crystal	space group	system	method	remark	result
bare tungsten(110)	-	reaction Mo(PhEt)2 → C16H19Mo* + H* (by C-H scission; Mo(PhEt)2 = bis(ethylbenzene)molybdenum) at a full inhibitor layer of butanal (bound by butanal → C4H7O* + ½ H2; 4.0 per nm²), A = 1.48 nm² per cell	r²SCAN+rVV10	-	Bader charge of the reacting W atom at the transition state 0.25 e; Bader charge of the reacting C atom at the transition state -0.24 e; Bader charge of the reacting H atom at the transition state -0.15 e
Rh	Fm-3m	Al randomly substituted for Rh, 2.9 defects per 100 lattice sites	r²SCAN on PBEsol geometries	-	rough proportion of the projected density of states (PDOS) at the Fermi energy due to rhodium 100 %; rough proportion of the projected density of states (PDOS) at the Fermi energy due to aluminum 0.0 %
a-InGaZnO4 (6.9 OH/nm²)	-	C atom (bonded to 2 H, C and S) of intact adsorbed EtSH, 0.86 nm⁻² coverage	PBEsol ΔSCF on r²SCAN+rVV10 geometries	not checked against measurements; one small patch, and a learned potential made the glass; the surface is metastable, as it has a lower form	core-level C 1s binding-energy shift (relative to C bonded to 2 H, C and S in gaseous EtSH) -0.88 eV
electrode reaction [SbCl(OH)5]⁻ + 2 H⁺ + 2 e⁻ = [SbCl(OH)3]⁻ + 2 H2O in water	-	-	LC-ωPBE-D3(BJ)/SMD//B3LYP-D4 with no outer waters	the same calculation in ωB97M-V/SMD missed its lab check; the method's mean absolute error on like measurements is 0.44 V	standard electrode potential relative to the standard hydrogen electrode (SHE) 0.56 V
atomic Cl adsorbed on Ru/Si-terminated CsCl-type RuSi(110)	-	-	r²SCAN+rVV10//rev-vdW-DF2	the same calculation in rev-vdW-DF2 missed its lab check	chemisorption or physisorption energy (negative if bound) -3.07 eV; formation energy ΔE_f with respect to gaseous HCl and H2 -0.80 eV
TiN(111), with a full layer of O in the places of the next N, and H on one O in three	-	reaction O-H* + Zr(NMe2)4 → O-Zr(NMe2)3* + HNMe2 (Zr(NMe2)4 = tetrakis(dimethylamido)zirconium), 0.93 nm² cell	RPBE//r²SCAN+rVV10	not checked against measurements	energy of the separated products relative to the separated reactants -0.35 eV
rupture of the silicon–oxygen bond of the low-k organosilicate model compound Si(CH3)3-OH by HF in an aqueous medium	-	extra explicit H2O: 3, etchant: 1 mol/L, pathway: direct, no adduct	B3LYP-D4/C-PCM	this method missed its lab check	ΔG at 25 °C from the lower to the upper of the two points defining the ωB97M-V barrier 95.8 kJ/mol
gas-phase dissociation RuCp(allyl)(CO)⁺ → RuCp(allyl)⁺ + CO	-	-	ωB97M-V//ωB97X-D3(BJ)	not checked against measurements	dissociation energy D_0 1.48 eV